Relaxed structures from a DFT study of these cases, among others:
- the reaction 1/2 F2(g) → F(surface) on initially bare GaAs(110), after adsorbing 1.5 F per nm²
- the reaction F(g) → F(surface) on initially bare GaAs(110), after adsorbing 1.5 F per nm²
- the reaction HF(g) → F(surface) + 1/2 H2(g) on initially bare GaAs(110), after adsorbing 1.5 F per nm²
- the removal of one surface atom as GaF(g) on initially bare GaAs(110), after adsorbing 1.5 F per nm²
- the removal of one surface atom as Ga(g) on bare GaAs(110)
- the reaction 1/2 F2(g) → F(surface) on initially bare GaAs(110), after adsorbing 3.0 F per nm²
- the reaction F(g) → F(surface) on initially bare GaAs(110), after adsorbing 3.0 F per nm²
- the reaction HF(g) → F(surface) + 1/2 H2(g) on initially bare GaAs(110), after adsorbing 3.0 F per nm²

They can include metastable forms and reference structures, such as a clean host or a free molecule. Learned potentials proposed many of the starting structures, and made any amorphous part.

The surface at one coverage (As30F2Ga30), relaxed in r2SCAN+rVV10 with the first 24 atoms held:
62
Lattice="11.9803 0 0 0 11.2952 0 0 0 28" pbc="T T F"
As 1.997 1.584 2
As 5.99 1.583 2.001
As 9.984 1.584 2
As 1.997 7.231 2
As 5.99 7.231 2
As 9.984 7.231 2
Ga 0 0.397 2.671
Ga 3.993 0.396 2.671
Ga 7.987 0.396 2.671
Ga 0 6.044 2.671
Ga 3.993 6.044 2.671
Ga 7.987 6.044 2.671
Ga 1.996 2.787 4.159
Ga 5.99 2.787 4.159
Ga 9.984 2.787 4.159
As 0 4.211 4.239
As 3.993 4.21 4.239
As 7.987 4.21 4.239
Ga 1.997 8.434 4.158
Ga 5.99 8.434 4.159
Ga 9.984 8.434 4.158
As 0 9.858 4.238
As 3.993 9.858 4.238
As 7.987 9.858 4.238
Ga 11.979 0.022 6.222
As 2.013 1.42 6.209
As 5.987 1.431 6.236
As 9.977 1.453 6.248
Ga 4.002 5.623 6.246
Ga 0.003 5.669 6.222
As 2.007 7.06 6.206
As 5.987 7.068 6.226
As 9.973 7.071 6.197
Ga 3.998 11.272 6.243
Ga 7.985 11.29 6.247
Ga 7.972 5.637 6.252
As 0.045 4.194 8.183
Ga 9.969 8.491 8.211
As 3.961 9.805 8.218
As 11.979 9.874 8.203
Ga 2.03 2.745 8.28
Ga 6.032 2.781 8.31
Ga 9.98 2.794 8.348
As 4.014 4.207 8.254
As 8.007 4.274 8.277
Ga 1.948 8.385 8.266
Ga 5.97 8.39 8.302
As 7.954 9.848 8.252
Ga 3.994 0.364 9.754
Ga 7.968 0.412 9.808
Ga 11.976 0.411 9.782
Ga 3.949 6.053 9.825
Ga 10.45 6.759 9.85
Ga 7.382 5.494 10.315
As 2.007 1.568 10.446
As 0.267 5.245 10.396
As 1.876 7.118 10.388
As 5.959 1.57 10.466
As 9.981 1.578 10.49
As 5.856 7.322 10.502
F 9.045 6.242 11.012
F 7.202 4.252 11.556

The surface at one coverage (As30F4Ga30), relaxed in r2SCAN+rVV10 with the first 24 atoms held:
64
Lattice="11.9803 0 0 0 11.2952 0 0 0 28" pbc="T T F"
As 1.997 1.584 2
As 5.99 1.583 2.001
As 9.984 1.584 2
As 1.997 7.231 2
As 5.99 7.231 2
As 9.984 7.231 2
Ga 0 0.397 2.671
Ga 3.993 0.396 2.671
Ga 7.987 0.396 2.671
Ga 0 6.044 2.671
Ga 3.993 6.044 2.671
Ga 7.987 6.044 2.671
Ga 1.996 2.787 4.159
Ga 5.99 2.787 4.159
Ga 9.984 2.787 4.159
As 0 4.211 4.239
As 3.993 4.21 4.239
As 7.987 4.21 4.239
Ga 1.997 8.434 4.158
Ga 5.99 8.434 4.159
Ga 9.984 8.434 4.158
As 0 9.858 4.238
As 3.993 9.858 4.238
As 7.987 9.858 4.238
Ga 7.975 0.021 6.229
As 1.993 1.352 6.17
As 5.984 1.44 6.234
Ga 7.961 5.634 6.236
Ga 4.019 5.657 6.225
As 9.975 7.045 6.189
As 2.016 7.089 6.22
As 5.995 7.105 6.243
Ga 4.011 11.258 6.249
As 9.989 1.45 6.257
Ga 0.031 5.667 6.252
Ga 11.939 11.252 6.261
Ga 2.068 2.8 8.106
Ga 9.831 8.514 8.116
As 0.1 4.233 8.234
As 4.041 4.246 8.187
As 8.033 4.274 8.236
As 7.87 9.91 8.249
Ga 6.035 2.842 8.276
Ga 10.026 2.85 8.321
Ga 1.95 8.338 8.343
As 3.935 9.831 8.264
As 11.927 9.791 8.293
Ga 5.927 8.37 8.386
F 9.386 7.228 9.467
Ga 4.129 0.401 9.781
Ga 11.845 0.394 9.786
Ga 7.987 0.461 9.81
Ga 7.952 5.93 10.043
Ga 4.043 5.835 10.057
As 1.994 1.513 10.234
As 0.251 5.387 10.42
As 2.012 7.114 10.427
As 6.016 1.683 10.485
As 9.966 1.666 10.511
As 5.994 7.235 10.537
Ga 1.784 3.724 11.428
F 3.585 4.414 11.351
F 8.866 5.238 11.379
F 1.639 3.436 13.147

A gas (AsF3), relaxed in r2SCAN+rVV10:
4
AsF3
As -0.002 -0.108 -0.656
F 1.278 -0.687 0.333
F -0.005 1.489 -0.02
F -1.271 -0.695 0.343

The surface at one coverage (As30F6Ga30), relaxed in r2SCAN+rVV10 with the first 24 atoms held:
66
Lattice="11.9803 0 0 0 11.2952 0 0 0 28" pbc="T T F"
As 1.997 1.584 2
As 5.99 1.583 2.001
As 9.984 1.584 2
As 1.997 7.231 2
As 5.99 7.231 2
As 9.984 7.231 2
Ga 0 0.397 2.671
Ga 3.993 0.396 2.671
Ga 7.987 0.396 2.671
Ga 0 6.044 2.671
Ga 3.993 6.044 2.671
Ga 7.987 6.044 2.671
Ga 1.996 2.787 4.159
Ga 5.99 2.787 4.159
Ga 9.984 2.787 4.159
As 0 4.211 4.239
As 3.993 4.21 4.239
As 7.987 4.21 4.239
Ga 1.997 8.434 4.158
Ga 5.99 8.434 4.159
Ga 9.984 8.434 4.158
As 0 9.858 4.238
As 3.993 9.858 4.238
As 7.987 9.858 4.238
Ga 3.959 0.025 6.235
Ga 11.948 0.014 6.216
As 1.972 1.439 6.225
As 6.001 1.391 6.179
As 9.965 1.448 6.232
Ga 11.977 5.627 6.247
Ga 7.993 5.664 6.236
As 2.02 7.026 6.194
As 9.988 7.08 6.23
Ga 8.007 11.267 6.237
Ga 4.04 5.601 6.274
As 5.984 7.099 6.256
Ga 6.115 2.881 8.091
As 0.04 4.159 8.233
Ga 1.919 8.47 8.151
As 3.924 9.884 8.237
As 7.933 9.9 8.231
As 11.916 9.875 8.165
Ga 2.075 2.737 8.316
As 4.052 4.19 8.291
As 8.085 4.265 8.261
Ga 9.924 8.46 8.281
Ga 10.026 2.719 8.358
Ga 5.959 8.439 8.36
F 6.574 1.556 9.422
Ga 11.778 5.978 9.78
Ga 7.931 6.102 9.852
Ga 11.933 0.173 9.995
Ga 8.036 0.275 10.017
As 1.969 7.012 10.143
Ga 4.203 5.713 10.223
As 3.897 0.029 10.266
As 1.972 1.493 10.424
As 10 1.586 10.515
As 5.982 7.316 10.54
As 9.935 7.296 10.488
F 0.314 10.033 11.371
F 3.135 9.965 11.395
F 7.086 10.921 11.351
F 3.944 4.626 11.595
Ga 1.629 8.758 11.717
F 1.63 8.65 13.441

The surface at one coverage (As30F6Ga30), relaxed in r2SCAN+rVV10 with the first 24 atoms held:
66
Lattice="11.9803 0 0 0 11.2952 0 0 0 28" pbc="T T F"
As 1.997 1.584 2
As 5.99 1.583 2.001
As 9.984 1.584 2
As 1.997 7.231 2
As 5.99 7.231 2
As 9.984 7.231 2
Ga 0 0.397 2.671
Ga 3.993 0.396 2.671
Ga 7.987 0.396 2.671
Ga 0 6.044 2.671
Ga 3.993 6.044 2.671
Ga 7.987 6.044 2.671
Ga 1.996 2.787 4.159
Ga 5.99 2.787 4.159
Ga 9.984 2.787 4.159
As 0 4.211 4.239
As 3.993 4.21 4.239
As 7.987 4.21 4.239
Ga 1.997 8.434 4.158
Ga 5.99 8.434 4.159
Ga 9.984 8.434 4.158
As 0 9.858 4.238
As 3.993 9.858 4.238
As 7.987 9.858 4.238
Ga 4.043 0.033 6.192
Ga 11.955 0.008 6.222
As 2.002 1.415 6.214
As 9.974 1.448 6.247
As 6.016 1.465 6.244
Ga 11.955 5.656 6.24
As 5.985 7.036 6.22
As 1.995 7.062 6.197
As 9.967 7.068 6.218
Ga 7.987 11.289 6.24
Ga 3.982 5.614 6.279
Ga 7.985 5.606 6.263
As 4.054 9.841 8.099
Ga 1.899 2.871 8.176
Ga 2.005 8.449 8.214
As 8.001 9.795 8.191
As 0.015 9.866 8.182
Ga 10.002 2.771 8.348
As 4.006 4.193 8.337
As 7.995 4.206 8.296
As 11.93 4.316 8.275
Ga 6.003 8.358 8.289
Ga 10.017 8.399 8.284
Ga 6.014 2.737 8.378
F 1.16 1.622 9.506
As 3.887 0.367 9.699
Ga 8.036 0.282 9.795
Ga 7.991 6.081 9.838
Ga 11.826 0.248 9.914
Ga 2.519 7.109 10.14
Ga 11.429 5.561 10.337
As 5.941 7.158 10.433
As 5.987 1.382 10.46
As 9.931 1.584 10.536
As 4.233 5.399 10.493
As 9.889 7.376 10.498
F 1.063 6.31 11.068
F 1.018 10.808 11.255
F 11.202 4.265 11.515
F 2.793 8.563 11.454
Ga 2.902 10.448 11.531
F 3.098 10.739 13.228

The surface at one coverage (As30F8Ga30), relaxed in r2SCAN+rVV10 with the first 24 atoms held:
68
Lattice="11.9803 0 0 0 11.2952 0 0 0 28" pbc="T T F"
As 1.997 1.584 2
As 5.99 1.583 2.001
As 9.984 1.584 2
As 1.997 7.231 2
As 5.99 7.231 2
As 9.984 7.231 2
Ga 0 0.397 2.671
Ga 3.993 0.396 2.671
Ga 7.987 0.396 2.671
Ga 0 6.044 2.671
Ga 3.993 6.044 2.671
Ga 7.987 6.044 2.671
Ga 1.996 2.787 4.159
Ga 5.99 2.787 4.159
Ga 9.984 2.787 4.159
As 0 4.211 4.239
As 3.993 4.21 4.239
As 7.987 4.21 4.239
Ga 1.997 8.434 4.158
Ga 5.99 8.434 4.159
Ga 9.984 8.434 4.158
As 0 9.858 4.238
As 3.993 9.858 4.238
As 7.987 9.858 4.238
Ga 4.018 0.016 6.232
As 1.99 1.394 6.166
As 6.011 1.401 6.196
As 9.946 1.376 6.196
Ga 4.005 5.697 6.227
Ga 11.978 5.681 6.227
As 2.016 7.12 6.235
As 6.024 7.067 6.207
As 9.972 7.089 6.249
Ga 8.002 5.612 6.253
Ga 7.975 11.216 6.276
Ga 11.944 11.271 6.272
Ga 1.96 2.967 8.001
As 11.86 4.147 8.142
As 7.945 4.14 8.221
As 4.014 4.25 8.236
As 4.015 9.89 8.225
Ga 5.933 2.699 8.261
Ga 9.926 2.677 8.256
Ga 5.95 8.375 8.28
Ga 1.928 8.532 8.316
As 7.97 9.835 8.317
As 11.923 9.93 8.31
Ga 9.981 8.404 8.359
F 0.89 6.912 8.909
F 1.758 1.632 9.36
Ga 11.638 5.817 9.847
Ga 8.008 5.983 9.778
Ga 8.022 0.44 9.855
F 2.51 8.151 10.203
As 5.95 1.511 10.417
As 5.974 7.101 10.39
Ga 11.364 11.148 10.35
As 9.925 1.746 10.502
As 4.508 5.133 10.484
As 4.512 10.81 10.46
As 9.885 7.229 10.553
Ga 2.638 0.92 10.887
F 1.023 5.682 11.176
Ga 2.716 6.553 11.192
F 1.032 0.085 11.342
F 10.694 9.908 11.427
F 2.696 2.398 11.819
F 2.758 7.209 12.801

The surface at one coverage (As30F8Ga30), relaxed in r2SCAN+rVV10 with the first 24 atoms held:
68
Lattice="11.9803 0 0 0 11.2952 0 0 0 28" pbc="T T F"
As 1.997 1.584 2
As 5.99 1.583 2.001
As 9.984 1.584 2
As 1.997 7.231 2
As 5.99 7.231 2
As 9.984 7.231 2
Ga 0 0.397 2.671
Ga 3.993 0.396 2.671
Ga 7.987 0.396 2.671
Ga 0 6.044 2.671
Ga 3.993 6.044 2.671
Ga 7.987 6.044 2.671
Ga 1.996 2.787 4.159
Ga 5.99 2.787 4.159
Ga 9.984 2.787 4.159
As 0 4.211 4.239
As 3.993 4.21 4.239
As 7.987 4.21 4.239
Ga 1.997 8.434 4.158
Ga 5.99 8.434 4.159
Ga 9.984 8.434 4.158
As 0 9.858 4.238
As 3.993 9.858 4.238
As 7.987 9.858 4.238
Ga 7.955 0.002 6.235
As 2.011 1.363 6.159
As 9.983 1.421 6.216
As 5.991 1.455 6.243
Ga 4.04 5.62 6.245
Ga 7.955 5.65 6.235
As 2.011 7.011 6.159
As 5.991 7.103 6.243
As 9.983 7.069 6.216
Ga 4.04 11.267 6.245
Ga 11.969 5.63 6.281
Ga 11.969 11.277 6.28
Ga 2.006 2.751 8.129
Ga 2.006 8.399 8.129
Ga 9.87 2.909 8.158
As 3.996 4.209 8.223
As 7.911 4.298 8.248
Ga 9.87 8.557 8.158
As 3.996 9.857 8.223
As 7.911 9.945 8.248
As 0.034 4.198 8.317
As 0.034 9.845 8.317
Ga 5.974 2.744 8.369
Ga 5.974 8.391 8.369
F 9.432 1.578 9.47
F 9.432 7.226 9.47
Ga 4.183 0.143 10.095
Ga 7.999 0.31 10.059
Ga 4.183 5.79 10.095
Ga 7.999 5.957 10.059
As 2.086 1.454 10.187
As 2.086 7.101 10.187
As 0.266 5.406 10.493
As 0.266 11.053 10.492
As 6.046 1.633 10.564
As 6.046 7.281 10.564
F 8.979 5.2 11.307
F 8.978 10.847 11.307
Ga 1.808 3.657 11.445
F 3.584 4.449 11.385
Ga 1.808 9.305 11.445
F 3.584 10.096 11.385
F 1.625 3.391 13.156
F 1.625 9.039 13.155

The surface at one coverage (As30F12Ga30), relaxed in r2SCAN+rVV10 with the first 24 atoms held:
72
Lattice="11.9803 0 0 0 11.2952 0 0 0 28" pbc="T T F"
As 1.997 1.584 2
As 5.99 1.583 2.001
As 9.984 1.584 2
As 1.997 7.231 2
As 5.99 7.231 2
As 9.984 7.231 2
Ga 0 0.397 2.671
Ga 3.993 0.396 2.671
Ga 7.987 0.396 2.671
Ga 0 6.044 2.671
Ga 3.993 6.044 2.671
Ga 7.987 6.044 2.671
Ga 1.996 2.787 4.159
Ga 5.99 2.787 4.159
Ga 9.984 2.787 4.159
As 0 4.211 4.239
As 3.993 4.21 4.239
As 7.987 4.21 4.239
Ga 1.997 8.434 4.158
Ga 5.99 8.434 4.159
Ga 9.984 8.434 4.158
As 0 9.858 4.238
As 3.993 9.858 4.238
As 7.987 9.858 4.238
As 5.973 6.938 6.127
Ga 7.948 0.075 6.192
As 9.982 1.394 6.212
As 5.96 1.482 6.229
Ga 8.004 5.601 6.249
Ga 0.026 5.718 6.219
As 2.062 7.016 6.166
As 9.966 7.073 6.175
Ga 3.983 0.019 6.253
As 1.982 1.441 6.258
Ga 3.976 5.486 6.337
Ga 0.011 11.294 6.26
Ga 6.057 8.464 7.952
Ga 9.976 8.607 8.053
Ga 10.005 2.754 8.238
As 11.913 4.281 8.158
Ga 2.113 8.304 8.204
As 0.124 9.78 8.203
As 4.051 9.802 8.154
As 7.95 9.961 8.163
Ga 6.032 2.821 8.306
As 8.041 4.248 8.263
Ga 1.829 2.711 8.38
As 3.912 4.13 8.431
F 6.481 7.242 9.346
F 6.534 1.463 9.464
F 9.653 7.375 9.476
Ga 9.13 5.593 9.993
Ga 7.386 10.819 10.342
Ga 3.535 5.636 10.399
As 1.714 7.286 10.361
F 3.696 1.032 10.539
As 0.927 1.656 10.477
Ga 3.96 10.43 10.492
As 0.166 10.617 10.53
As 10.564 2.374 10.638
As 11.35 4.731 10.553
F 4.899 8.532 10.86
F 7.554 9.016 11.041
F 5.711 10.918 11.131
F 5.209 5.913 11.157
F 7.94 6.25 11.242
Ga 6.391 7.494 11.312
F 8.477 0.419 11.355
F 3.056 4.187 11.476
As 2.063 9.411 11.626
Ga 3.11 2.189 12.314
F 6.356 7.523 13.053

The surface at one coverage (As30F12Ga30), relaxed in r2SCAN+rVV10 with the first 24 atoms held:
72
Lattice="11.9803 0 0 0 11.2952 0 0 0 28" pbc="T T F"
As 1.997 1.584 2
As 5.99 1.583 2.001
As 9.984 1.584 2
As 1.997 7.231 2
As 5.99 7.231 2
As 9.984 7.231 2
Ga 0 0.397 2.671
Ga 3.993 0.396 2.671
Ga 7.987 0.396 2.671
Ga 0 6.044 2.671
Ga 3.993 6.044 2.671
Ga 7.987 6.044 2.671
Ga 1.996 2.787 4.159
Ga 5.99 2.787 4.159
Ga 9.984 2.787 4.159
As 0 4.211 4.239
As 3.993 4.21 4.239
As 7.987 4.21 4.239
Ga 1.997 8.434 4.158
Ga 5.99 8.434 4.159
Ga 9.984 8.434 4.158
As 0 9.858 4.238
As 3.993 9.858 4.238
As 7.987 9.858 4.238
Ga 0.007 0.044 6.21
Ga 3.994 0.004 6.19
As 2.017 1.433 6.205
As 5.993 1.427 6.197
As 9.959 1.402 6.17
Ga 4.003 5.646 6.246
As 1.986 7.027 6.189
As 5.975 7.075 6.218
Ga 0.007 5.558 6.336
Ga 7.982 5.624 6.281
As 9.985 7.053 6.253
Ga 7.951 11.278 6.27
Ga 10.043 2.947 8.032
Ga 1.962 8.626 7.998
As 11.901 9.887 8.148
Ga 6.07 2.768 8.243
As 4.081 4.212 8.237
As 3.956 9.987 8.227
As 0.222 4.022 8.313
As 8.025 4.279 8.333
Ga 5.93 8.379 8.299
Ga 9.955 8.391 8.335
As 7.899 9.858 8.281
Ga 2.366 2.393 8.456
F 9.912 1.564 9.394
F 1.831 7.418 9.51
As 3.448 0.472 9.895
Ga 11.46 5.451 10.123
Ga 8.061 6.054 10.117
F 0.533 1.417 10.205
As 5.647 1.467 10.285
Ga 0.183 10.959 10.263
As 5.945 7.195 10.433
As 4.564 5.162 10.453
As 10.075 7.348 10.509
As 7.111 10.798 10.476
Ga 9.028 0.873 10.905
F 8.156 2.695 11.016
Ga 2.654 6.493 10.962
F 10.439 10.871 11.015
F 1.043 5.534 11.23
F 10.686 4.118 11.355
F 1.128 10.033 11.398
F 8.162 5.069 11.798
F 9.873 1.734 12.334
Ga 9.188 3.572 12.302
F 2.689 7.631 12.266
F 9.106 3.76 14.011

A gas (F2Ga, net moment 1 μB), relaxed in r2SCAN+rVV10:
3
F2Ga
Ga -0.004 -0.32 -0.533
F 1.481 0.167 0.25
F -1.477 0.153 0.282

The surface at one coverage (As30F16Ga30), relaxed in r2SCAN+rVV10 with the first 24 atoms held:
76
Lattice="11.9803 0 0 0 11.2952 0 0 0 28" pbc="T T F"
As 1.997 1.584 2
As 5.99 1.583 2.001
As 9.984 1.584 2
As 1.997 7.231 2
As 5.99 7.231 2
As 9.984 7.231 2
Ga 0 0.397 2.671
Ga 3.993 0.396 2.671
Ga 7.987 0.396 2.671
Ga 0 6.044 2.671
Ga 3.993 6.044 2.671
Ga 7.987 6.044 2.671
Ga 1.996 2.787 4.159
Ga 5.99 2.787 4.159
Ga 9.984 2.787 4.159
As 0 4.211 4.239
As 3.993 4.21 4.239
As 7.987 4.21 4.239
Ga 1.997 8.434 4.158
Ga 5.99 8.434 4.159
Ga 9.984 8.434 4.158
As 0 9.858 4.238
As 3.993 9.858 4.238
As 7.987 9.858 4.238
Ga 8.014 0.039 6.249
As 1.982 1.377 6.165
As 5.977 1.387 6.186
As 10.014 1.431 6.194
Ga 8.014 5.686 6.249
As 1.982 7.025 6.165
As 5.977 7.034 6.186
As 10.014 7.079 6.194
Ga 3.971 5.62 6.272
Ga 11.97 5.618 6.26
Ga 3.971 11.267 6.272
Ga 11.97 11.265 6.259
Ga 5.963 2.885 8.082
Ga 5.963 8.533 8.082
Ga 2.003 2.707 8.182
Ga 9.989 2.817 8.203
As 7.988 4.223 8.223
Ga 2.003 8.354 8.182
Ga 9.989 8.465 8.203
As 7.988 9.871 8.223
As 0.052 4.217 8.265
As 3.948 4.212 8.272
As 0.052 9.864 8.264
As 3.948 9.859 8.272
F 9.81 1.572 9.483
F 6.087 1.659 9.526
F 9.81 7.219 9.483
F 6.087 7.307 9.526
As 2.026 1.49 10.283
As 2.026 7.138 10.283
As 0.131 5.439 10.425
As 0.131 11.086 10.425
Ga 8.172 4.752 10.54
Ga 8.172 10.4 10.54
Ga 3.606 4.665 10.688
Ga 3.606 10.313 10.688
F 4.6 3.03 11.133
F 4.6 8.678 11.133
F 9.732 4.322 11.21
F 9.732 9.97 11.21
F 4.963 0.133 11.307
F 7.151 3.387 11.281
F 4.963 5.78 11.307
F 7.151 9.034 11.281
F 7.579 0.622 11.352
F 7.579 6.27 11.352
Ga 6.02 1.807 11.473
Ga 6.02 7.455 11.472
As 1.542 3.678 11.59
As 1.542 9.326 11.59
F 5.945 1.811 13.204
F 5.945 7.458 13.204

The surface at one coverage (As30F16Ga30), relaxed in r2SCAN+rVV10 with the first 24 atoms held:
76
Lattice="11.9803 0 0 0 11.2952 0 0 0 28" pbc="T T F"
As 1.997 1.584 2
As 5.99 1.583 2.001
As 9.984 1.584 2
As 1.997 7.231 2
As 5.99 7.231 2
As 9.984 7.231 2
Ga 0 0.397 2.671
Ga 3.993 0.396 2.671
Ga 7.987 0.396 2.671
Ga 0 6.044 2.671
Ga 3.993 6.044 2.671
Ga 7.987 6.044 2.671
Ga 1.996 2.787 4.159
Ga 5.99 2.787 4.159
Ga 9.984 2.787 4.159
As 0 4.211 4.239
As 3.993 4.21 4.239
As 7.987 4.21 4.239
Ga 1.997 8.434 4.158
Ga 5.99 8.434 4.159
Ga 9.984 8.434 4.158
As 0 9.858 4.238
As 3.993 9.858 4.238
As 7.987 9.858 4.238
As 1.992 1.288 6.077
Ga 4.053 0 6.233
Ga 7.925 0.042 6.236
As 9.973 1.429 6.183
Ga 7.999 5.674 6.245
As 1.986 7.006 6.185
As 5.999 7.092 6.221
As 10.009 7.07 6.246
As 5.972 1.541 6.263
Ga 4.006 5.64 6.257
Ga 11.979 5.572 6.31
Ga 11.947 11.252 6.266
Ga 2.078 2.602 8.045
Ga 9.956 2.852 8.167
Ga 1.989 8.287 8.236
As 0.022 9.792 8.226
As 3.987 9.785 8.158
As 7.999 9.958 8.234
As 0.126 4.048 8.329
As 3.877 4.19 8.265
As 8.036 4.37 8.349
Ga 9.923 8.447 8.293
Ga 6.069 8.456 8.282
Ga 6.019 2.976 8.417
F 6.491 1.254 9.161
F 2.456 1.232 9.297
F 9.571 1.347 9.272
As 5.832 6.755 9.986
Ga 8.122 0.288 10.063
Ga 3.652 10.974 10.19
As 10.022 7.062 10.274
As 1.948 7.125 10.409
Ga 0.225 10.828 10.376
F 5.785 3.211 10.491
As 0.702 5.035 10.53
As 3.238 5.06 10.495
As 7.997 5.688 10.467
F 11.909 1.21 10.747
F 2.021 10.598 11.007
F 4.337 1.103 11.109
F 7.981 1.883 11.135
F 9.354 10.694 11.173
F 4.53 9.666 11.331
F 6.618 11.233 11.255
F 11.552 9.581 11.537
Ga 6.123 1.749 11.576
Ga 5.808 8.298 11.806
Ga 9.575 8.874 11.819
F 7.568 8.918 11.904
F 5.908 2.151 13.233
F 5.318 8.016 13.439
F 9.775 8.911 13.534

The surface at one coverage (As30F18Ga30), relaxed in r2SCAN+rVV10 with the first 24 atoms held:
78
Lattice="11.9803 0 0 0 11.2952 0 0 0 28" pbc="T T F"
As 1.997 1.584 2
As 5.99 1.583 2.001
As 9.984 1.584 2
As 1.997 7.231 2
As 5.99 7.231 2
As 9.984 7.231 2
Ga 0 0.397 2.671
Ga 3.993 0.396 2.671
Ga 7.987 0.396 2.671
Ga 0 6.044 2.671
Ga 3.993 6.044 2.671
Ga 7.987 6.044 2.671
Ga 1.996 2.787 4.159
Ga 5.99 2.787 4.159
Ga 9.984 2.787 4.159
As 0 4.211 4.239
As 3.993 4.21 4.239
As 7.987 4.21 4.239
Ga 1.997 8.434 4.158
Ga 5.99 8.434 4.159
Ga 9.984 8.434 4.158
As 0 9.858 4.238
As 3.993 9.858 4.238
As 7.987 9.858 4.238
As 1.992 1.392 6.207
As 5.972 1.39 6.166
As 9.997 1.407 6.206
Ga 7.988 5.732 6.184
As 1.999 7.036 6.207
As 5.972 7.107 6.234
As 10.013 7.083 6.215
Ga 7.994 11.282 6.219
Ga 4.005 5.631 6.262
Ga 11.977 5.617 6.268
Ga 3.972 11.242 6.301
Ga 0.011 11.251 6.276
Ga 6.033 2.901 8.06
Ga 9.908 2.871 8.149
As 7.978 4.356 8.188
As 0.018 9.784 8.233
As 8.056 9.877 8.173
Ga 1.961 2.631 8.306
As 0 4.219 8.314
As 3.956 4.212 8.282
Ga 2.007 8.314 8.286
Ga 6.054 8.426 8.333
Ga 9.988 8.371 8.309
As 3.988 9.797 8.305
F 0.67 1.484 9.332
F 6.609 1.546 9.254
F 3.208 1.498 9.355
F 9.352 1.584 9.496
Ga 7.987 0.241 9.961
Ga 0.236 11.113 10.222
Ga 3.711 11.174 10.287
As 4.019 5.508 10.383
As 7.982 5.509 10.369
As 11.957 5.52 10.416
As 2.003 7.08 10.397
As 6.013 7.104 10.402
As 9.954 7.112 10.413
F 6.292 10.492 10.394
F 1.968 11.05 10.975
F 9.25 10.607 11.094
F 11.263 0.837 11.434
F 4.712 1.097 11.357
F 11.641 9.703 11.441
F 7.382 0.98 11.59
F 4.311 10.114 11.861
Ga 5.912 11.116 12.138
Ga 10.505 10.732 12.623
F 6.985 9.604 12.692
F 9.458 9.348 13.435
F 9.067 0.448 13.536
F 6.32 0.273 13.87
F 11.691 10.989 13.873
Ga 7.97 10.366 14.086
F 7.715 9.895 15.714

The surface at one coverage (As30F24Ga30), relaxed in r2SCAN+rVV10 with the first 24 atoms held:
84
Lattice="11.9803 0 0 0 11.2952 0 0 0 28" pbc="T T F"
As 1.997 1.584 2
As 5.99 1.583 2.001
As 9.984 1.584 2
As 1.997 7.231 2
As 5.99 7.231 2
As 9.984 7.231 2
Ga 0 0.397 2.671
Ga 3.993 0.396 2.671
Ga 7.987 0.396 2.671
Ga 0 6.044 2.671
Ga 3.993 6.044 2.671
Ga 7.987 6.044 2.671
Ga 1.996 2.787 4.159
Ga 5.99 2.787 4.159
Ga 9.984 2.787 4.159
As 0 4.211 4.239
As 3.993 4.21 4.239
As 7.987 4.21 4.239
Ga 1.997 8.434 4.158
Ga 5.99 8.434 4.159
Ga 9.984 8.434 4.158
As 0 9.858 4.238
As 3.993 9.858 4.238
As 7.987 9.858 4.238
As 5.981 1.283 6.077
As 5.981 6.93 6.077
As 2 1.393 6.186
As 2 7.041 6.186
Ga 8.043 0.011 6.257
Ga 11.947 0.008 6.266
As 9.973 1.507 6.259
Ga 3.96 5.583 6.299
Ga 8.043 5.659 6.257
Ga 11.947 5.656 6.267
As 9.973 7.155 6.259
Ga 3.959 11.23 6.299
Ga 6.062 2.796 7.878
Ga 6.062 8.444 7.878
Ga 2.029 2.777 8.173
Ga 2.029 8.425 8.172
As 4.095 4.11 8.298
As 7.949 4.225 8.252
As 0.146 4.299 8.319
As 4.095 9.758 8.298
As 0.145 9.946 8.318
As 7.949 9.873 8.252
Ga 10.082 2.946 8.388
Ga 10.082 8.593 8.387
F 11.3 1.432 8.791
F 11.298 7.079 8.792
F 6.104 1.858 9.42
F 6.104 7.506 9.42
F 1.906 1.357 9.486
F 1.905 7.006 9.487
Ga 0.284 0.387 10.025
Ga 0.284 6.035 10.026
F 9.681 2.639 10.278
F 9.678 8.284 10.277
As 4.75 5.013 10.492
As 7.239 5.092 10.454
As 4.75 10.661 10.492
As 7.239 10.739 10.454
F 10.522 0.061 10.919
F 10.522 5.708 10.92
F 0.105 1.896 11.239
F 0.102 7.545 11.238
As 6.102 3.177 11.546
As 6.102 8.825 11.546
F 0.989 5.029 11.557
F 0.988 10.674 11.556
Ga 10.275 1.756 11.86
Ga 10.272 7.403 11.86
F 8.691 1.585 12.563
F 8.688 7.232 12.562
F 10.676 3.481 12.72
F 10.671 9.129 12.718
F 6.075 4.226 12.991
F 6.075 9.874 12.991
Ga 11.935 4.74 13.057
Ga 11.935 10.384 13.056
F 11.133 0.68 13.345
F 11.13 6.33 13.345
F 0.983 4.206 14.322
F 0.981 9.844 14.318
